Crystal; Symmetry; System; Method; Result
Sc3Ir2Ga4; -; (001) film, about 14 Å thick (on the ordered crystal's own axes), with Al for the outermost Ga; HSE06 hybrid DFT; mean density of states in a window of roughly ±0.2 eV centred on E_F 0.415 states/eV per atom
V₇Mo₂; C2/m, no. 12; (100) facet, film thickness 17.9 Å; r2SCAN meta-GGA; mean density of states in a window of roughly ±0.2 eV centred on E_F 1.240 states/eV per atom
AuAsTe; -; (010)-oriented slab, roughly 8 angstroms thick, using the ordered phase's crystallographic axes, outermost arsenic atoms replaced by phosphorus; r2SCAN meta-GGA; mean density of states in a window of roughly ±0.2 eV centred on E_F 0.319 states/eV per atom
ordered Hf₀.₆Ti₀.₄N; I4/mmm, no. 139; -; HISS; mean density of states in a window of roughly ±0.2 eV centred on E_F 0.322 states/eV per atom
CoGa₃; P4₂/mnm, no. 136; (100) facet, film thickness 6.2 Å; GGA-PBEsol; mean density of states in a window of roughly ±0.2 eV centred on E_F 0.773 states/eV per atom
Fe₂CoNi₂; R3̄m, no. 166; (101̄1) facet, film thickness 8.6 Å; GGA-PBEsol; "mean density of states in a window of roughly ±0.2 eV centred on E_F 1.073 states/eV per atom; spin polarisation near the Fermi level -62.26 %; largest on-site spin moment 2.843 Bohr magnetons"
TiNbC2; P4/mmm; -; rev-vdW-DF2; "mean density of states in a window of roughly ±0.2 eV centred on E_F 0.330 states/eV per atom; average Fermi velocity 6.254 10⁵ m/s"
Ti2Ni; I4/mcm; -; GGA-PBEsol; mean density of states in a window of roughly ±0.2 eV centred on E_F 1.513 states/eV per atom
Ti₂WRh; -; (110)-oriented slab, about 9 Å thick, with chromium in place of the outermost titanium; HSE06 hybrid DFT; "mean density of states in a window of roughly ±0.2 eV centred on E_F 0.416 states/eV per atom; spin polarisation near the Fermi level 12.24 %; largest on-site spin moment 3.173 Bohr magnetons"
SrIrGe₃; I4mm, no. 107; (100) facet, film thickness 13.3 Å; DFT-LDA; mean density of states in a window of roughly ±0.2 eV centred on E_F 0.450 states/eV per atom
Ta₁₀Nb; C2/m, no. 12; (001) facet, film thickness 21.3 Å; HSE12s; mean density of states in a window of roughly ±0.2 eV centred on E_F 1.042 states/eV per atom
ZrTiS₂Se₂; P2/m, no. 10; -; DFT-LDA; mean density of states in a window of roughly ±0.2 eV centred on E_F 0.148 states/eV per atom
Ir₄Ni; R3̄m, no. 166; (101̄1) facet, film thickness 9.3 Å; GGA-PBEsol; mean density of states in a window of roughly ±0.2 eV centred on E_F 1.415 states/eV per atom
Zr₃Ir₂RhAl₃; P6̄2m, no. 189; (101̄0) facet, film thickness 18.3 Å; r2SCAN+SOC; mean density of states in a window of roughly ±0.2 eV centred on E_F 0.622 states/eV per atom
V5Cr4; I4/mmm; (110) surface, 12.3 Å film; DFT-LDA; mean density of states in a window of roughly ±0.2 eV centred on E_F 1.054 states/eV per atom
1T-CrTe₂; -; -; rev-vdW-DF2; "mean density of states in a window of roughly ±0.2 eV centred on E_F 0.516 states/eV per atom; average Fermi velocity 5.150 10⁵ m/s; spin polarisation near the Fermi level 48.74 %; largest on-site spin moment 2.663 Bohr magnetons"